DFT results

With DFT (PBEsol), we obtain for HfNbTi₂C₄ [Pmm2] a near-Fermi-level density of states (DOS, window half-width ≈ 0.2 eV) of 0.245 states/eV per atom, an arithmetic mean of the Voigt and Reuss shear moduli of 197.2 GPa, a VRH Young's modulus of 477.2 GPa, a νH of 0.210, a polycrystalline longitudinal elastic wave velocity vl of 8.195 km s⁻¹ and a polycrystalline shear wave velocity of 4.966 km s⁻¹.
With vdW-DF-cx, we obtain for Ni₃Sn [P6₃/mmc] (+1.2% uniaxial strain along [1-100]) a near-Fermi-level density of states (DOS, window half-width ≈ 0.2 eV) of 0.591 states/eV per atom.
With LDA (VWN), we obtain for Zr2Ti2GeSi [P4mm] (-1% biaxial strain in the (001) plane) a near-Fermi-level density of states (DOS, window half-width ≈ 0.2 eV) of 0.872 states/eV per atom.
Calculations on W3Cr [Cmmm] with r²SCAN+rVV10 yield a near-Fermi-level density of states (DOS, window half-width ≈ 0.2 eV) of 0.497 states/eV per atom and an average electron speed at the Fermi level of 6.261 10⁵ m/s.
Calculations on InGa₂AlN₂As₂ [Pm] (at 4 GPa) with r²SCAN+SOC yield a near-Fermi-level density of states (DOS, window half-width ≈ 0.2 eV) of 0.116 states/eV per atom.
Calculations on MgTiPd2 [Fm-3m] with rVV10 yield a near-Fermi-level density of states (DOS, window half-width ≈ 0.2 eV) of 0.907 states/eV per atom and an average electron speed at the Fermi level of 3.609 10⁵ m/s.
Calculations on Cr2PtAu5 [I4/mmm] with rVV10 yield a near-Fermi-level density of states (DOS, window half-width ≈ 0.2 eV) of 0.536 states/eV per atom, a spin polarisation of the electronic states near the Fermi level of 59.76 % and a maximum local spin moment of 3.716 μ_B.
With DFT (PBEsol), we obtain for ScPd₂Ga [P4/mmm] a near-Fermi-level density of states (DOS, window half-width ≈ 0.2 eV) of 0.522 states/eV per atom, an average electron speed at the Fermi level of 5.055 10⁵ m/s, an arithmetic mean of the Voigt and Reuss shear moduli of 35.60 GPa, a VRH Young's modulus of 98.51 GPa, a C11 of 159.7 GPa and a C12 of 130.6 GPa.
Calculations on Ca₃Cu₂ [P-3m1] with DFT (PBEsol) yield a near-Fermi-level density of states (DOS, window half-width ≈ 0.2 eV) of 0.886 states/eV per atom, an arithmetic mean of the Voigt and Reuss shear moduli of 11.97 GPa, a VRH Young's modulus of 31.91 GPa, a C11 of 45.53 GPa, a C12 of 24.76 GPa and a C13 of 25.21 GPa.
Calculations on HfIrCu [Cmcm] (-1.6% biaxial strain in the (010) plane) with r2SCAN meta-GGA yield a near-Fermi-level density of states (DOS, window half-width ≈ 0.2 eV) of 0.539 states/eV per atom, an energy relative to the unstrained structure of 7.439 meV/atom and a mean in-plane stress (negative in compression) of -4.739 GPa.
With DFT (PBEsol), we obtain for NbTaCo [Imma] (on the lattice of NbTaV) a near-Fermi-level density of states (DOS, window half-width ≈ 0.2 eV) of 1.336 states/eV per atom, a spin polarisation of the electronic states near the Fermi level of 1.04 % and a maximum local spin moment of 0.281 μ_B.
With HSE06 hybrid DFT, we obtain for cubic NbC (-1% biaxial strain in the (110) plane) a near-Fermi-level density of states (DOS, window half-width ≈ 0.2 eV) of 0.289 states/eV per atom, an average electron speed at the Fermi level of 10.09 10⁵ m/s, an energy relative to the unstrained structure of 4.342 meV/atom and a mean in-plane stress (negative in compression) of -6.691 GPa.